{"formula": "CsKSeF₆", "sg": "P312", "xc": "HSE06", "energy of formation [eV per atom]": -2.26}
{"formula": "RbMoBr₆", "sg": "R3̄m", "xc": "HSE06", "net moment [μB per atom]": 0.12}
{"formula": "FeCo4Cu3", "sg": "Pmmm", "xc": "LDA", "density of states within about 0.2 eV of the Fermi level [states/eV per atom]": 1.045, "spin polarisation near the Fermi level [%]": -63.69, "largest spin moment on one atom [μB]": 2.490}
{"formula": "Ca₂MgNi₄Al₃", "sg": "P4̄m2", "case": "constrained to the Ca₂MgPt₄Al₃ lattice", "xc": "LDA", "density of states within about 0.2 eV of the Fermi level [states/eV per atom]": 0.633}
{"formula": "TaTiNbW₄Cr", "sg": "Cm", "xc": "r2SCAN", "lattice constant a [Å]": 7.792, "lattice constant b [Å]": 4.492, "lattice constant c [Å]": 7.692, "density [g/cm³]": 14.53, "mean distance to the nearest neighbour [Å]": 2.641}
{"formula": "K3NaNb4O12", "sg": "Im-3m", "xc": "LDA", "remark": "doubtful: it includes the strain energy of another functional's geometry", "energy of formation [eV per atom]": -2.97}
{"formula": "YSc₂Al₂N₅", "sg": "C2/m", "case": "+1% biaxial strain parallel to (001)", "xc": "r2SCAN", "mean electron mass [electron masses]": 0.42}
{"formula": "β-InSe", "case": "uniaxially strained by -2% along [0001]", "xc": "PET-MAD-S 1.6+D3(BJ) (machine-learned potential)", "volume [Å³ per atom]": 29.1}